{"compound": "Pd2AuAl", "space_group": "P4/mmm, no. 123", "method": "DFT (r2SCAN)", "average DOS within approximately ±0.2 eV of the Fermi level [states/eV per atom]": 0.305, "⟨vF⟩ [10⁵ m/s]": 8.441, "VRH shear modulus G [GPa]": 49.31, "VRH Young's modulus [GPa]": 134.7, "C11 [GPa]": 224.8, "C12 [GPa]": 128.8}
{"compound": "lead niobate", "space_group": "Pmma, no. 51", "method": "mBEEF", "remark": "doubtful: it includes the strain energy of another functional's geometry", "E_form [eV/atom]": -2.57}
{"compound": "Ti2Co3Al", "space_group": "P4/mmm", "method": "MACE-MPA-0 (machine-learned potential)", "lowest optical phonon frequency at Γ (imaginary shown as negative) [cm⁻¹]": 126.5}
{"compound": "In5GaSe6", "space_group": "Cm", "method": "PET-OMAD-S+D3(BJ) (machine-learned potential)", "K0 [GPa]": 36}